Calculations on SnCdCl6 (space group P312) with mTASK yield a reciprocal of the direction-averaged inverse hole effective mass of 1.278 m₀.
Calculations on Rb2SnClBr5 (space group I4mm) with HSE06 (remark: doubtful) yield a reciprocal of the direction-averaged inverse hole effective mass of 1.243 m₀.